Simulation summary

HfTe2 (P-3m1) | DFT (PBE) (remark: doubtful) | Fermi velocity averaged over the Fermi surface: 5.100 10⁵ m/s
B1 NaCl, -1.5% uniaxial strain along [111] | PBE+D3 | lowest optical phonon frequency at Γ (imaginary shown as negative): 151.6 cm^-1 | direction-averaged optical dielectric constant: 2.507 | isotropically averaged refractive index n(λ → ∞): 1.583 | linear birefringence (e-ray index minus o-ray index): -0.003 [lab value: unstrained NaCl (Fm-3m): electronic permittivity 2.34; unstrained NaCl (rock salt, Fm-3m): refractive index 1.54 (at 2000 nm)]